Computed values

formula, symmetry, case, method, remark, result
B2NP, "P3m1, no. 156", (11-20)-plane biaxial strain: +1%, LDA, without LO-TO splitting, highest phonon wavenumber at q = 0 (without LO–TO splitting) 961 1/cm
CuBiBr4, "R-3m, no. 166", -, r²SCAN, -, formation energy -0.53 eV per atom
RbLi2CuO2, "I4mm, no. 107", -, AM05, doubtful, hole effective mass mh* harmonically averaged over directions 2.304 m₀
NbMo4, "R-3m, no. 166", -, PET-OMAD-S (machine-learned potential), -, G_VRH 33.41 GPa; isotropic Young's modulus in the Voigt–Reuss–Hill (VRH) scheme 95.49 GPa; elastic tensor component C11 319.4 GPa; elastic tensor component C12 155.9 GPa; elastic tensor component C13 173.5 GPa; elastic tensor component C33 381.1 GPa
YPtZn, "I4mm, no. 107", "[001], [100] shear strain component = +2.25%", PBEsol, -, electronic density of states near the Fermi level (within about 0.2 eV) 0.447 states/eV per atom; average electron speed at the Fermi level 5.195 10⁵ m/s; energy relative to the unstrained structure 0.904 meV/atom; shear stress τ 0.689 GPa
Fe2PtNi, "Cmmm, no. 65", -, PBEsol, -, a-axis length 5.135 Å; unit-cell parameter b 7.334 Å; c-axis lattice parameter 2.611 Å; crystal density 12.34 g cm⁻³; ⟨dNN⟩ 2.568 Å
Sr2HfSnO6, I4/m, -, PBEsol, -, calculated Eg^dir 4.153 eV
EuLa3Pt2Al14, "Imm2, no. 44", -, PBE+U, -, volume 20.9 Å^3/atom
ReMoS3Se, "P3m1, no. 156", -, PBE+D3(BJ), -, volume 17.8 Å^3/atom
AlBAs2, "Amm2, no. 38", -, rVV10, doubtful, electron effective mass m* 0.20 m₀
Y2TaSbO8, Cm, -, MACE-MPA-0 (machine-learned potential), -, volume 13.5 Å^3/atom
Sn5Si9, "R3m, no. 160", -, PBE, -, volume 25.9 Å^3/atom